DFT results

LaCoBN in P4/nmm by r²SCAN → formation energy -1.0 eV/atom
TiTa₂O₃ in P4/mmm, gap: HSE06, wavelength: 310, period: 100, width: 30, height: 150 by r2SCAN+U, with independent particles → film's refractive index n at 310 nm 1.86, film's extinction coefficient k at 310 nm 1.85
Cu₃AlGeS₅ in Cc by r²SCAN → magnetic moment 0.0 μB/atom
KAcTe₂ in P6₃/mmc by r2SCAN+rVV10 → shear modulus 15 GPa, Young's modulus 38 GPa
α-MnS in Fm-3m by r²SCAN → largest atomic moment 4.30 μB, magnetisation 0.00 T, lead of parallel spins over the best other order -116 meV per magnetic atom [measured: ordered moment 5 μB (α, for Mn, 4.2 K)]
Mn₂Ga₂S₅ in P3̄m1 by Boltzmann equation in r2SCAN+rVV10 (remark: without scattering by spins) → ratio of the lattice thermal conductivity in r2SCAN with dispersion forces at 300 K in the best direction to that in the worst 6.1, lattice thermal conductivity in its worst direction at 300 K by the Boltzmann equation in r2SCAN 1.14 W/(m K), mean lattice thermal conductivity at 300 K by the Boltzmann equation in r2SCAN 5.03 W/(m K)
Ag2MgSiTe4 in Pc by HSE06 → computed least direct gap 1.87 eV
TaNbSe₆ in Pm by rev-vdW-DF2 → density 7.26 g/cm³, energy above competing phases 32 meV/atom, states at Fermi level 0.30 per eV per atom